{"formula": "C16H8Cl2CuN2O4", "sg": "P21", "xc": "r2SCAN+rVV10", "C 2p orbital occupancy per atom": 2.5, "DOS-weighted average of E − E_VBM over occupied C 2p states [eV]": -5.61, "O 2p orbital occupancy per atom": 4.6, "DOS-weighted average of E − E_VBM over occupied O 2p states [eV]": -4.06, "Cl 3p orbital occupancy per atom": 5.1, "DOS-weighted average of E − E_VBM over occupied Cl 3p states [eV]": -3.50}
{"formula": "Ba2LaTi2O7", "sg": "I4/mmm", "xc": "r2SCAN+U", "Ba 5p orbital occupancy per atom": 5.8, "Ba 5p-band center vs. EF (occupied states) [eV]": -14.04, "La 5d orbital occupancy per atom": 1.1, "La 5d-band center vs. EF (occupied states) [eV]": -5.85, "La 4f orbital occupancy per atom": 0.2, "La 4f-band center vs. EF (occupied states) [eV]": -4.69}
{"formula": "KFeF4", "sg": "Cmcm", "xc": "r2SCAN+U", "K 3p orbital occupancy per atom": 6.0, "DOS-weighted average of E − E_VBM over occupied K 3p states [eV]": -9.74, "Fe 3d orbital occupancy per atom": 5.5, "DOS-weighted average of E − E_VBM over occupied Fe 3d states [eV]": -5.13, "F 2p orbital occupancy per atom": 5.7, "DOS-weighted average of E − E_VBM over occupied F 2p states [eV]": -2.15}
{"formula": "Ti3Nb2Co2", "sg": "C2/m", "xc": "DFT (r2SCAN)", "Ti 3d orbital occupancy per atom": 2.9, "Ti 3d-band center vs. EF (occupied states) [eV]": -1.91, "Nb 4d orbital occupancy per atom": 4.4, "Nb 4d-band center vs. EF (occupied states) [eV]": -2.02, "Co 3d orbital occupancy per atom": 7.9, "Co 3d-band center vs. EF (occupied states) [eV]": -2.42}
{"formula": "CaMg11Ag", "sg": "C2/m", "xc": "DFT (r2SCAN)", "Ag 4d orbital occupancy per atom": 9.9, "Ag 4d-band center vs. EF (occupied states) [eV]": -5.29}
{"formula": "La2SnSi2", "sg": "P4/mbm", "xc": "DFT (r2SCAN)", "Sn 5p orbital occupancy per atom": 2.5, "Sn 5p-band center vs. EF (occupied states) [eV]": -2.68, "Si 3p orbital occupancy per atom": 2.8, "Si 3p-band center vs. EF (occupied states) [eV]": -2.61}
{"formula": "K2PbPuS4", "sg": "P2/m", "xc": "r2SCAN+rVV10", "K 3p orbital occupancy per atom": 6.0, "DOS-weighted average of E − E_VBM over occupied K 3p states [eV]": -13.50, "Pb 6s orbital occupancy per atom": 1.9, "DOS-weighted average of E − E_VBM over occupied Pb 6s states [eV]": -6.40, "Pb 6p orbital occupancy per atom": 1.5, "Pu 6d orbital occupancy per atom": 2.3}
{"formula": "Ba2MgZrS5", "sg": "Cmc21", "xc": "r2SCAN+rVV10", "Ba 5p orbital occupancy per atom": 6.0, "DOS-weighted average of E − E_VBM over occupied Ba 5p states [eV]": -11.71, "Zr 4d orbital occupancy per atom": 2.5, "S 3p orbital occupancy per atom": 5.1, "DOS-weighted average of E − E_VBM over occupied S 3p states [eV]": -1.69}
{"formula": "C7H6CdN4S2", "sg": "P21/c", "xc": "r2SCAN+rVV10", "Cd 4d orbital occupancy per atom": 10, "DOS-weighted average of E − E_VBM over occupied Cd 4d states [eV]": -6.87, "C 2p orbital occupancy per atom": 2.6, "DOS-weighted average of E − E_VBM over occupied C 2p states [eV]": -4.93, "N 2p orbital occupancy per atom": 3.7, "DOS-weighted average of E − E_VBM over occupied N 2p states [eV]": -3.85}
{"formula": "Ta2CrMn", "sg": "Fm-3m", "xc": "DFT (r2SCAN)", "Ta 5d orbital occupancy per atom": 4.0, "Ta 5d-band center vs. EF (occupied states) [eV]": -2.37, "Cr 3d orbital occupancy per atom": 5.3, "Cr 3d-band center vs. EF (occupied states) [eV]": -1.51, "Mn 3d orbital occupancy per atom": 5.9, "Mn 3d-band center vs. EF (occupied states) [eV]": -1.71}
{"formula": "BaPd2SnAs", "sg": "I4/mmm", "xc": "DFT (r2SCAN)", "Ba 5p orbital occupancy per atom": 6.0, "Ba 5p-band center vs. EF (occupied states) [eV]": -13.30, "Pd 4d orbital occupancy per atom": 9.4, "Pd 4d-band center vs. EF (occupied states) [eV]": -2.97, "Sn 5s orbital occupancy per atom": 1.5, "Sn 5s-band center vs. EF (occupied states) [eV]": -7.39}
{"formula": "MgIn5Ga", "sg": "P4/mmm", "xc": "DFT (r2SCAN)", "Ga 4p orbital occupancy per atom": 2.0, "Ga 4p-band center vs. EF (occupied states) [eV]": -3.64}
{"formula": "Mg6NiRh2", "sg": "P42/mnm", "xc": "DFT (r2SCAN)", "Ni 3d orbital occupancy per atom": 9.2, "Ni 3d-band center vs. EF (occupied states) [eV]": -1.61, "Rh 4d orbital occupancy per atom": 9.0, "Rh 4d-band center vs. EF (occupied states) [eV]": -2.14}
{"formula": "MgIrGa", "sg": "P-6m2", "xc": "DFT (r2SCAN)", "Ir 5d orbital occupancy per atom": 8.3, "Ir 5d-band center vs. EF (occupied states) [eV]": -2.62, "Ga 4s orbital occupancy per atom": 1.3, "Ga 4s-band center vs. EF (occupied states) [eV]": -7.01, "Ga 4p orbital occupancy per atom": 2.5, "Ga 4p-band center vs. EF (occupied states) [eV]": -3.87}
{"formula": "TiFeP", "sg": "P21/m", "xc": "DFT (r2SCAN)", "Ti 3d orbital occupancy per atom": 3.1, "Ti 3d-band center vs. EF (occupied states) [eV]": -2.64, "Fe 3d orbital occupancy per atom": 6.9, "Fe 3d-band center vs. EF (occupied states) [eV]": -2.73, "P 3p orbital occupancy per atom": 3.9, "P 3p-band center vs. EF (occupied states) [eV]": -5.30}
{"formula": "CoIr6Ga5", "sg": "Immm", "xc": "DFT (r2SCAN)", "Co 3d orbital occupancy per atom": 7.6, "Co 3d-band center vs. EF (occupied states) [eV]": -2.38, "Ir 5d orbital occupancy per atom": 8.1, "Ir 5d-band center vs. EF (occupied states) [eV]": -3.50, "Ga 4s orbital occupancy per atom": 1.0, "Ga 4s-band center vs. EF (occupied states) [eV]": -8.64}
{"formula": "NaPO3", "sg": "P-1", "xc": "DFT (r2SCAN)", "P 3p orbital occupancy per atom": 1.2, "DOS-weighted average of E − E_VBM over occupied P 3p states [eV]": -5.30, "O 2p orbital occupancy per atom": 5.1, "DOS-weighted average of E − E_VBM over occupied O 2p states [eV]": -2.56}
{"formula": "Ba3InTc2O9", "sg": "P63/mmc", "xc": "DFT (r2SCAN)", "Tc 4d orbital occupancy per atom": 4.7, "Tc 4d-band center vs. EF (occupied states) [eV]": -4.09, "O 2p orbital occupancy per atom": 5.0, "O 2p-band center vs. EF (occupied states) [eV]": -3.49}
{"formula": "Pd4AuSn", "sg": "C2/m", "xc": "DFT (r2SCAN)", "Sn 5p orbital occupancy per atom": 2.6, "Sn 5p-band center vs. EF (occupied states) [eV]": -4.20}
{"formula": "Ra4Ni3CoS8", "sg": "Amm2", "xc": "DFT (r2SCAN)", "Ni 3d orbital occupancy per atom": 8.5, "Ni 3d-band center vs. EF (occupied states) [eV]": -2.85, "Co 3d orbital occupancy per atom": 7.5, "Co 3d-band center vs. EF (occupied states) [eV]": -2.97, "S 3p orbital occupancy per atom": 5.2, "S 3p-band center vs. EF (occupied states) [eV]": -3.02}
{"formula": "Bi3MnS6", "sg": "P21/m", "xc": "DFT (r2SCAN)", "Bi 6s orbital occupancy per atom": 1.9, "DOS-weighted average of E − E_VBM over occupied Bi 6s states [eV]": -10.27, "Bi 6p orbital occupancy per atom": 2.2, "Mn 3d orbital occupancy per atom": 5.2, "DOS-weighted average of E − E_VBM over occupied Mn 3d states [eV]": -3.04, "S 3p orbital occupancy per atom": 4.7}
{"formula": "La2RhPd3Sn2", "sg": "P3m1", "xc": "DFT (r2SCAN)", "Pd 4d orbital occupancy per atom": 9.3, "Pd 4d-band center vs. EF (occupied states) [eV]": -3.24, "Sn 5s orbital occupancy per atom": 1.3, "Sn 5s-band center vs. EF (occupied states) [eV]": -7.93, "Sn 5p orbital occupancy per atom": 2.7, "Sn 5p-band center vs. EF (occupied states) [eV]": -2.90}
{"formula": "ekanite (Ca2ThSi8O20)", "xc": "DFT (r2SCAN)", "Th 6d orbital occupancy per atom": 1.3, "DOS-weighted average of E − E_VBM over occupied Th 6d states [eV]": -2.94, "Th 5f orbital occupancy per atom": 0.6, "DOS-weighted average of E − E_VBM over occupied Th 5f states [eV]": -1.70, "Si 3p orbital occupancy per atom": 0.9, "DOS-weighted average of E − E_VBM over occupied Si 3p states [eV]": -4.63}
{"formula": "Nb4Cr2Si5", "sg": "Ibam", "xc": "DFT (r2SCAN)", "Nb 4d orbital occupancy per atom": 4.4, "Nb 4d-band center vs. EF (occupied states) [eV]": -2.80, "Cr 3d orbital occupancy per atom": 5.2, "Cr 3d-band center vs. EF (occupied states) [eV]": -2.48, "Si 3p orbital occupancy per atom": 2.8, "Si 3p-band center vs. EF (occupied states) [eV]": -4.05}
{"formula": "La2Ga2Si", "sg": "C2/m", "xc": "DFT (r2SCAN)", "Ga 4p orbital occupancy per atom": 2.1, "Ga 4p-band center vs. EF (occupied states) [eV]": -2.26, "Si 3p orbital occupancy per atom": 2.8, "Si 3p-band center vs. EF (occupied states) [eV]": -2.95}
{"formula": "6H-perovskite Ba3TmRu2O9", "xc": "DFT (r2SCAN)", "O 2p orbital occupancy per atom": 5.0, "DOS-weighted average of E − E_VBM over occupied O 2p states [eV]": -3.41}
{"formula": "BaCeN2", "sg": "P63/mmc", "xc": "DFT (r2SCAN)", "N 2p orbital occupancy per atom": 4.1, "DOS-weighted average of E − E_VBM over occupied N 2p states [eV]": -1.32}
{"formula": "weberite-type Gd3NbO7", "sg": "Cmcm", "xc": "DFT (r2SCAN)", "O 2p orbital occupancy per atom": 4.9, "DOS-weighted average of E − E_VBM over occupied O 2p states [eV]": -2.23}
{"formula": "Ag4Ga5Al", "sg": "P2/m", "xc": "DFT (r2SCAN)", "Ag 4d orbital occupancy per atom": 9.8, "Ag 4d-band center vs. EF (occupied states) [eV]": -5.29, "Ga 4s orbital occupancy per atom": 1.3, "Ga 4s-band center vs. EF (occupied states) [eV]": -6.09, "Ga 4p orbital occupancy per atom": 2.2, "Ga 4p-band center vs. EF (occupied states) [eV]": -3.88}
{"formula": "Rb2NaZrOF5", "sg": "I4mm", "xc": "DFT (r2SCAN)", "F 2p orbital occupancy per atom": 5.7, "DOS-weighted average of E − E_VBM over occupied F 2p states [eV]": -3.02}
{"formula": "Cs3Tm2BiSe6", "sg": "C2/m", "xc": "r2SCAN+rVV10", "Cs 5p orbital occupancy per atom": 6.0, "DOS-weighted average of E − E_VBM over occupied Cs 5p states [eV]": -8.34, "Tm 5d orbital occupancy per atom": 1.8, "Bi 6s orbital occupancy per atom": 2.0, "DOS-weighted average of E − E_VBM over occupied Bi 6s states [eV]": -9.68, "Bi 6p orbital occupancy per atom": 2.2}
{"formula": "Mg2NiO3", "sg": "Immm", "xc": "r2SCAN+U", "Ni 3d orbital occupancy per atom": 8.2, "DOS-weighted average of E − E_VBM over occupied Ni 3d states [eV]": -2.60, "O 2p orbital occupancy per atom": 5.4, "DOS-weighted average of E − E_VBM over occupied O 2p states [eV]": -2.68}